First-principles data

With DFT (r2SCAN), we obtain for ThCo3Ni2 intermetallic [Cmmm] an E_form of -0.15 eV/atom.